According to r2SCAN+rVV10 shifted to the HSE06 gap, ordered CdTe₀.₇₅Se₀.₂₅ [R3m, no. 160] has a refractive index at 589 nm (across c) of 2.85 and a refractive index at 589 nm (along c) of 2.88.
At the r²SCAN level, K₇BaY₂B₁₅O₃₀ [R32, no. 155] shows a hole mass (in the ab plane) of 6.1 m_e and a hole mass (along c) of 5.5 m_e.
According to r²SCAN, Sr₄PaNp₃N₈ (strontium protactinium neptunium nitride) [R3̄m, no. 166] has a mean Bader basin volume (Sr) of 17.4 Å³, a mean Bader basin volume (Pa) of 17.2 Å³, a mean Bader basin volume (Np) of 18.1 Å³ and a mean Bader basin volume (N) of 15.8 Å³.
According to r2SCAN+U+rVV10, MnGa₂Cl₈ (manganese gallium chloride) [C2/m, no. 12] has a magnetic moment of 0.00 μB/atom.
According to r²SCAN, LuCr₄Al₈ intermetallic [I4/mmm, no. 139] has an elastic constant (C11) of 236 GPa, an elastic constant (C12) of 30.3 GPa, an elastic constant (C13) of 41.6 GPa, an elastic constant (C33) of 190 GPa, an elastic constant (C44) of 87.6 GPa and an elastic constant (C66) of 74.9 GPa.
According to r2SCAN+rVV10, BaAu₂SnSe₃S [P1, no. 1] has an electrons per atom (filled shells, Sn 5p) of 2.0, an electrons per atom (filled shells, Se 4p) of 4.7, a band centre from the valence band top (filled shells, Se 4p) of -3.19 eV, an electrons per atom (filled shells, S 3p) of 4.8 and a band centre from the valence band top (filled shells, S 3p) of -3.46 eV.
According to r2SCAN+rVV10, La₄Bi₂N₂Se [C2/m, no. 12] has a bulk modulus of 39 GPa.
At the r2SCAN+rVV10 level, SnPO₃F [P2₁/c, no. 14] shows an electrons per atom (filled shells, Sn 5s) of 1.7, a band centre from the valence band top (filled shells, Sn 5s) of -3.30 eV, an electrons per atom (filled shells, Sn 5p) of 1.0, a band centre from the valence band top (filled shells, Sn 5p) of -3.56 eV, an electrons per atom (filled shells, P 3p) of 1.0 and a band centre from the valence band top (filled shells, P 3p) of -6.35 eV.
At the r²SCAN level, Zr₃Zn₂Ga intermetallic [Cmmm, no. 65] shows a field gradient Vzz (Zn) of -2.87 ×10²¹ V/m², a field gradient's asymmetry (Zn) of 0.02, a quadrupole coupling size (Zn) of 8.46 MHz, a highest NQR line (Zn) of 2.54 MHz, a field gradient Vzz (Ga) of -4.79 ×10²¹ V/m² and a field gradient's asymmetry (Ga) of 0.05.
According to r²SCAN, MnCoSn₄ intermetallic [I422, no. 97] has a largest spin moment within a sphere of 3.27 μB.
According to r²SCAN, Ti₈Al₂C₃N₃ [P3̄m1, no. 164] has an elastic constant (C11) of 408 GPa, an elastic constant (C12) of 88.4 GPa, an elastic constant (C13) of 102 GPa, an elastic constant (C33) of 359 GPa, an elastic constant (C44) of 154 GPa and an elastic constant (C14) of 2.8 GPa.
At the r²SCAN level, LaScGe₂ (lanthanum scandium germanide) [Pnma, no. 62] shows a theoretical band gap of 0.00 eV.
According to r2SCAN+U shifted to the HSE06 gap, Na₂YMoF₈ (sodium yttrium molybdenum fluoride) [P2/m, no. 10] has a refractive index at long wavelengths of 1.54, an electronic permittivity of 2.38, a refractive index at 589 nm of 1.56, a birefringence at long wavelengths of 0.053, a birefringence at 589 nm of 0.057 and a Abbe number of 57.
At the r2SCAN+U level, CrSb₃(PO₄)₆ [R3, no. 146] shows a mean Bader basin volume (Cr) of 7.5 Å³, a mean Bader basin volume (Sb) of 8.4 Å³, a mean Bader basin volume (P) of 2.7 Å³ and a mean Bader basin volume (O) of 15.7 Å³.
At the r²SCAN level, Hf4ZrZn [P4/mmm] shows a unscreened plasma energy of free electrons of 4.06 eV, a least unscreened plasma energy over polarisations of 2.93 eV, a lowest plasmon of 16.39 eV, a plasmonic quality −ε1/ε2 at 633 nm of 0.03, a sunlight absorbed by an opaque piece of 41 % and a daylight through a 10 nm film of 25 %.
According to r2SCAN with spin–orbit coupling, FeZn₃ intermetallic [P4/mmm, no. 123] has a spin magnetisation of 0.58 T.